{"compound": "individual Cr atom on an uncovered InAs(110) substrate", "method": "rev-vdW-DF2", "remark": "the same calculation in r2SCAN+rVV10 missed its lab check on metal adatoms; the adatom is metastable, as it's lower once it enters or rearranges the surface; it lies within the top layers, so is no ordinary adatom", "E_ads (vs. isolated atom, negative = bound) [eV]": -2.336}
{"compound": "W monomer on Mo(110) with a quarter of the first-layer atoms replaced by Mg", "method": "RPBE", "remark": "the same calculation in r2SCAN+rVV10 missed its lab check on metal adatoms; the added element's arrangement is assumed", "E_ads (vs. isolated atom, negative = bound) [eV]": -6.248}
{"compound": "a single Ge adatom on bare wurtzite ZnO(10-10)", "method": "HSE06+D3(BJ)//r2SCAN+rVV10", "remark": "not checked against measurements; the adatom is metastable, as it's lower once it enters or rearranges the surface", "E_ads (vs. isolated atom, negative = bound) [eV]": -2.630}
{"compound": "W monomer on Cu(100) with a quarter of the first-layer atoms replaced by Pd", "method": "RPBE", "remark": "the same calculation in r2SCAN+rVV10 missed its lab check on metal adatoms; functionals disagree on its spin; the added element's arrangement is assumed", "E_ads (vs. isolated atom, negative = bound) [eV]": -3.128}
{"compound": "single Au adatom on bare rutile TiO2(110)", "method": "HSE06+D3(BJ)//r2SCAN+rVV10", "remark": "the same calculation in r2SCAN+rVV10 missed its lab check on metal adatoms; depends on the slab's thickness", "E_ads (vs. isolated atom, negative = bound) [eV]": -0.801}
{"compound": "Fe/Rh(100) (single adatom)", "method": "RPBE", "remark": "the same calculation in r2SCAN+rVV10 missed its lab check on metal adatoms", "E_ads (vs. isolated atom, negative = bound) [eV]": -4.118}
{"compound": "Ir_1 on monolayer WSe2", "method": "rev-vdW-DF2", "remark": "the same calculation in r2SCAN+rVV10 missed its lab check on metal adatoms", "E_ads (vs. isolated atom, negative = bound) [eV]": -2.837}
{"compound": "isolated W atom adsorbed on Pt(111) covered by two pseudomorphic Ru overlayers", "method": "DFT (PBEsol)", "remark": "the same calculation in r2SCAN+rVV10 missed its lab check on metal adatoms; the added element's arrangement is assumed", "E_ads (vs. isolated atom, negative = bound) [eV]": -7.596}
{"compound": "a single Ni adatom on Ta(110) under 3% of biaxial tension", "method": "DFT (PBEsol)", "remark": "the same calculation in r2SCAN+rVV10 missed its lab check on metal adatoms", "E_ads (vs. isolated atom, negative = bound) [eV]": -5.579}
{"compound": "a single In adatom on bare ZrN(100)", "method": "rev-vdW-DF2", "remark": "the same calculation in r2SCAN+rVV10 missed its lab check on metal adatoms; the program warned about an electronic state", "E_ads (vs. isolated atom, negative = bound) [eV]": -2.219}
{"compound": "a single Na adatom on monolayer WS2", "method": "DFT (PBEsol)", "remark": "the same calculation in r2SCAN+rVV10 missed its lab check on metal adatoms", "E_ads (vs. isolated atom, negative = bound) [eV]": -0.844}
{"compound": "one Pt adatom on strained Ir(111) (ε_xx = ε_yy = +3%)", "method": "RPBE", "remark": "the same calculation in r2SCAN+rVV10 missed its lab check on metal adatoms", "E_ads (vs. isolated atom, negative = bound) [eV]": -4.399}
{"compound": "Al self-adatom on Al(111) with 25 at.% Mo in the outermost layer", "method": "RPBE", "remark": "the same calculation in r2SCAN+rVV10 missed its lab check on metal adatoms; the added element's arrangement is assumed", "E_ads (vs. isolated atom, negative = bound) [eV]": -2.502}
{"compound": "W/Ti(0001) (single adatom)", "method": "RPBE", "remark": "the same calculation in r2SCAN+rVV10 missed its lab check on metal adatoms; functionals disagree on its spin", "E_ads (vs. isolated atom, negative = bound) [eV]": -5.400}
{"compound": "Bi/W2N(001) (single adatom, clean surface, tetragonal β-Mo2N structure type)", "method": "r2SCAN+rVV10", "remark": "this method missed its lab check on metal adatoms; the slab's magnetism may be an artefact; the surface is metastable, as it has a lower form", "E_ads (vs. isolated atom, negative = bound) [eV]": -4.582}
{"compound": "individual Fe atom on an uncovered GaN(10-10) substrate", "method": "HSE06+D3(BJ)//r2SCAN+rVV10", "remark": "the same calculation in r2SCAN+rVV10 missed its lab check on metal adatoms; the adatom is metastable, as it's lower once it enters or rearranges the surface", "E_ads (vs. isolated atom, negative = bound) [eV]": -2.544}
{"compound": "Pd/W(100) (single adatom)", "method": "r2SCAN+rVV10", "remark": "this method missed its lab check on metal adatoms; the program warned about an electronic state; the slab's magnetism may be an artefact", "E_ads (vs. isolated atom, negative = bound) [eV]": -5.290}
{"compound": "a single S adatom on bare CoSi2(111), ending in a Si-Co-Si trilayer", "method": "RPBE", "remark": "not checked against measurements", "E_ads (vs. isolated atom, negative = bound) [eV]": -3.893}
{"compound": "Zn/Ag(100) (single adatom)", "method": "RPBE", "remark": "the same calculation in r2SCAN+rVV10 missed its lab check on metal adatoms", "E_ads (vs. isolated atom, negative = bound) [eV]": -0.556}
{"compound": "a single Bi adatom on bare WC(0001), ending in W", "method": "r2SCAN+rVV10", "remark": "this method missed its lab check on metal adatoms", "E_ads (vs. isolated atom, negative = bound) [eV]": -4.183}
{"compound": "lone Ge adatom on TiN(111) with a complete NH adlayer where the next N atoms would sit", "method": "r2SCAN+rVV10", "remark": "not checked against measurements; an idealized termination", "E_ads (vs. isolated atom, negative = bound) [eV]": -3.145}
{"compound": "Pb/1T-PtS2 monolayer (single adatom)", "method": "r2SCAN+rVV10", "remark": "this method missed its lab check on metal adatoms", "E_ads (vs. isolated atom, negative = bound) [eV]": -1.632}
{"compound": "Pb_1 on monolayer MoSe2", "method": "r2SCAN+rVV10", "remark": "this method missed its lab check on metal adatoms", "E_ads (vs. isolated atom, negative = bound) [eV]": -1.051}
{"compound": "C/Au(111) (single adatom)", "method": "r2SCAN+rVV10", "remark": "not checked against measurements", "E_ads (vs. isolated atom, negative = bound) [eV]": -4.290}